Calculated properties

When W substituting for Ti (site 3 of 3) in Ti5Pd (Cmmm) (10% W) is calculated with r2SCAN meta-GGA, the lattice constant a is 4.403 Å, the b lattice parameter is 13.33 Å, the unit cell dimension c is 3.326 Å, the avg. dopant–NN distance (14 neighbors) is 2.948 Å and the relative change in volume per atom is -1.177 %.

We ran HSE06 hybrid DFT on the (1 0 0) surface of Pb$_{2}$SnSSe$_{2}$ (Imm2, No. 44) (6.3 Å thick) and found that its E$_{vac}$ − E$_{VBM}$ is 4.72 eV.

When Mg$_{2}$Ga (R32, No. 155) is calculated with r2SCAN meta-GGA, the density of states within about 0.2 eV of the Fermi energy is 0.331 states/eV per atom.

We ran DFT (PBEsol) on a (001)-oriented film of Co$_{2}$PtNi$_{2}$ (~8 Å thick ({110} of the parent tetragonal lattice), outermost Co replaced by Pd) and found that its average nearest-neighbor distance is 2.469 Å, its distance between the outermost atomic planes is 7.448 Å and its nearest-neighbour separation between a substitutional atom and the host film is 2.511 Å.